DFT results

Q: What does r2SCAN+rVV10 give for Lu2GeS4 (space group C2/m)?
A: The D_calc is 5.68 g/cm³, the energy above the lowest-energy combination of other phases is 72 meV atom⁻¹ and the crystal binding energy relative to isolated atoms is 5.33 eV/atom.